First-principles data

Li2O (111) with an AlN (11-20) overlayer
functional: r2SCAN+rVV10 with HSE06 band edges
valence-band edge of AlN above that of Li2O: 0.845 eV
conduction-band edge of AlN above that of Li2O: -0.178 eV

PdS (001) with a MgO (100) overlayer
functional: r2SCAN+rVV10 with HSE06 band edges
valence-band edge of MgO above that of PdS: -1.60 eV
conduction-band edge of MgO above that of PdS: 4.21 eV